Computed values

Formula  Symmetry  Case  Theory  Remark  Formation energy with Fermi level in mid gap [eV]  Most stable charge with Fermi level in mid gap [e]
HZO (HfZrO4)  Cmmm, no. 65  In_Zr center, chemical potentials referenced to the elemental phases  r2SCAN with HSE06 band edges  not checked against measurements  5.87  -1